Calculated properties

Crystal, Symmetry, Method, Remark, Enthalpy of mixing ΔH_mix from the I222 end members KTlCdSiS4 and KRbCdSiS4 [meV/atom]
K2RbTlCd2Si2S8, P222, DFT (LDA), doubtful: it includes the strain energy of another functional's geometry, 1.277